* NH-terminated TiN(111) (1 ML of NH on the sites of the next N layer), Cl atom (bonded to Al; accepting 2 H bonds from N) of intact adsorbed AlMe2Cl, coverage 1.08 × 10¹⁴ cm⁻²: r2SCAN ΔSCF on r2SCAN+rVV10 geometries (remark: not checked against measurements; an idealized termination; a bond of the surface opens) initial-state part of the Cl 2p3/2 shift (relative to Cl bonded to Al in gaseous AlMe2Cl, after adding the adsorbate-free surface's work function) -2.25 eV